Simulation summary

mullite-type Bi2Fe4O9
functional: hybrid DFT (HSE06)
calculated bandgap: 3.59 eV
observed: band gap 2.1 eV (approximate value)

Ca2RhIr3Ge4 (space group P-4m2)
functional: hybrid DFT (HSE06)
calculated bandgap: 0.00 eV

YPtF7 (space group P21/c)
functional: DFT (r2SCAN)
calculated bandgap: 2.96 eV

CuAlTiS4 (space group Imma)
functional: DFT (r2SCAN)
calculated bandgap: 0.00 eV

Ca2CeThN4 (space group P2/m)
functional: hybrid DFT (HSE06)
calculated bandgap: 2.20 eV

FeAsP (space group P2_1/c)
functional: hybrid DFT (HSE06)
calculated bandgap: 1.39 eV

K3Nd3PaS8 (space group R-3m)
functional: hybrid DFT (HSE06)
remark: 4f levels left out
calculated bandgap: 1.66 eV

C14H9BrO3S (space group P2_1)
functional: r²SCAN+rVV10
calculated bandgap: 2.09 eV

AgTeO3 (space group P2_1/m)
functional: hybrid DFT (HSE06)
calculated bandgap: 2.69 eV

K4PaU3Se8 (space group R-3m)
functional: hybrid DFT (HSE06)
calculated bandgap: 0.00 eV

KYb(SO4)2 (space group P-1)
functional: hybrid DFT (HSE06)
calculated bandgap: 4.04 eV

ScPt8 (space group I4/mmm)
functional: DFT (r2SCAN)
calculated bandgap: 0.00 eV

AcBO3 (space group Pnma)
functional: hybrid DFT (HSE06)
calculated bandgap: 6.65 eV

YSc4As5 (space group Immm)
functional: DFT (r2SCAN)
calculated bandgap: 0.00 eV

RaPbBr4 (space group P4/mmm)
functional: hybrid DFT (HSE06)
calculated bandgap: 3.50 eV

SnV4S8 (space group F-43m)
functional: hybrid DFT (HSE06)
calculated bandgap: 1.20 eV

K4NiAs2 (space group R-3m)
functional: hybrid DFT (HSE06)
calculated bandgap: 1.66 eV

LiMnO4·3H2O (space group P6_3mc)
functional: GW (G0W0@r²SCAN)
calculated bandgap: 4.87 eV

Gd2Rh2Pb (space group Cmmm)
functional: hybrid DFT (HSE06)
calculated bandgap: 0.00 eV

Ca3AgP (space group Pnma)
functional: hybrid DFT (HSE06)
calculated bandgap: 0.00 eV

PtTe2Se2 (space group C2/m)
functional: hybrid DFT (HSE06)
calculated bandgap: 0.00 eV

CaCrGe2O6 (space group P21/c)
functional: hybrid DFT (HSE06)
calculated bandgap: 2.09 eV

MgIr3 (space group Imm2)
functional: DFT (r2SCAN)
calculated bandgap: 0.00 eV

C15H8BrNS2 (space group P-1)
functional: hybrid DFT (HSE06)
calculated bandgap: 2.84 eV